hexagonal WC (P-6m2) by HSE03 -> electronic density of states near the Fermi level (within about 0.4 eV) 0.114 states/eV per atom
Mo2GaC MAX phase (P63/mmc), Cd substituting for Ga, 1 in 8 by r2SCAN+D3(BJ) -> electronic density of states near the Fermi level (within about 0.4 eV) 0.531 states/eV per atom
W2FeB2 (P4/mbm) by PBEsol -> volume per atom 10.3 Å³ per atom
Zr2Sn3S5Se5 (#156), neutral Se vacancy (V_Se) (site 1 of 5), 45-atom cell by HSE06+D3(BJ) -> calculated maximum gap around the Fermi energy 0.923 eV, calculated gap between the highest occupied and lowest unoccupied levels 0.923 eV
ZrCrMo5P4 (#38) by SevenNet-l3i5 (machine-learned potential) -> Hill-averaged shear modulus G_H 65.54 GPa, E_Hill 178.4 GPa, maximum phonon frequency at Γ (simulation cell) 382.2 cm^-1, energy of mixing ΔE_mix (reference states: ZrCr6P4 and ZrMo6P4, both in space group P-6m2) 6.782 meV atom⁻¹, Voigt-Reuss-Hill Poisson ratio ν_VRH 0.361, longitudinal acoustic velocity (polycrystalline average) 6.288 km s⁻¹
(010) ScInN2 surface (#26), 6.1 Å film by HSE06 -> calculated E_g^dir 2.720 eV
PdTeO3 (#11) by r2SCAN+rVV10 -> E_f -0.85 eV per atom
FeZrBr6 (#12) by HSE06 (remark: doubtful) -> calculated maximum gap around the Fermi energy 3.320 eV